First-principles data

Crystal	Case	Method	Remark	Result
Al vacancy near the interface of a Si3N4 layer on the polar faces of Al0.25Ga0.75N	3.2 Å from interface 1 toward the Al0.25Ga0.75N bulk, metal-polar (0001) Al0.25Ga0.75N/Si3N4 boundary, bonds to 4 N	TASK	one site in one model; a nearby site is lower; a lower state of another sort isn't counted; the defect moves or rebonds away from this site; the same calculation in HSE06 missed its lab check	energy of the -2/-3 transition level relative to the valence-band edge of Al0.25Ga0.75N 1.74 eV
Ga vacancy near the SiO2/Al0.25Ga0.75N interface, polar faces	5.8 Å from interface 1 toward the Al0.25Ga0.75N bulk, metal-polar (0001) Al0.25Ga0.75N/SiO2 boundary, bonds to 4 N	HSE06	one site in one model; a metastable level; the defect moves or rebonds away from this site; a broken-symmetry spin state; this method missed its lab check	energy of the +2/+1 transition level relative to the valence-band edge of Al0.25Ga0.75N 0.84 eV; energy from the +2/+1 defect transition level up to the Al0.25Ga0.75N CBM 2.88 eV; thermodynamic transition level ε(+2/+1) relative to the valence band maximum of amorphous SiO2 1.73 eV; Ec − E(+2/+1), amorphous SiO2 5.74 eV